First-principles data

formula; space group; functional; remark; result
Ta₅SiC₆; P31m; r2SCAN; -; "crystal density 11.03 g cm⁻³; avg. NN distance rNN 2.030 Å; lattice constant a 6.263 Å; c 4.452 Å; Ta-site bond length averaged over the 4 nearest neighbours 2.153 Å"
CrTiMoN₃; P3m1; PBE; doubtful; "crystal density 7.052 g cm⁻³; avg. NN distance rNN 2.077 Å; lattice constant a 2.942 Å; c 14.95 Å; Mo-site bond length averaged over the 6 nearest neighbours 2.176 Å"
Ru₄CuAl₅; P6̄m2; PBEsol; -; "crystal density 7.306 g cm⁻³; avg. NN distance rNN 2.540 Å; lattice constant a 2.851 Å; c 19.46 Å; Ru-site bond length averaged over the 12 nearest neighbours 2.696 Å"
WSTe; P3̄m1; PBE+D3(BJ); -; "crystal density 9.204 g cm⁻³; avg. NN distance rNN 2.522 Å; lattice constant a 3.321 Å; c 12.98 Å; W-site bond length averaged over the 6 nearest neighbours 2.570 Å"